DFT results

NbPbS2 (P63/mmc); PET-OMAD-S (machine-learned potential); formation energy per atom -1.0 eV atom⁻¹
YCl, sheet; r2SCAN; mean density of states in a window of roughly ±0.2 eV centred on EF 1.613 states/eV per atom
BiSbSe3, sheet; HSE06+D3(BJ); calculated minimum direct band gap 1.492 eV
TiMo2RuN2 (Imm2); revPBE; mean density of states in a window of roughly ±0.4 eV centred on EF 0.578 states/eV per atom
K4Ag2AsP (Amm2), 1/1 SL; optB88-vdW (remark: doubtful: it includes the strain energy of another functional's geometry); formation energy per atom -0.5 eV atom⁻¹
SnS2, sheet, parallel-stacked bilayer with S directly above non-interfacial S; LDA; calculated minimum direct band gap 1.637 eV
WSe2, sheet; LDA; CBM depth below vacuum 3.7 eV
ZrMoN2 (P-6m2); LDA; volume 11 A^3/atom
PtS2, sheet, bilayer, parallel stacking, S over S; HSE06@PBE; CBM depth below vacuum 4.5 eV
HfSTe, sheet, bilayer, 180° twist, S on top of Hf; LDA; mean density of states in a window of roughly ±0.2 eV centred on EF 0.247 states/eV per atom
Ga2TeSe, sheet, parallel bilayer, Te-on-Ga stacking; PBE+D3(BJ) (remark: doubtful); CBM depth below vacuum 4.6 eV
FeW (Pm-3m), 1 + 1 superlattice; MS2; mean density of states in a window of roughly ±0.4 eV centred on EF 0.722 states/eV per atom; spin polarization around the Fermi energy 40.68 %; maximum atom-resolved spin moment 1.740 μ_B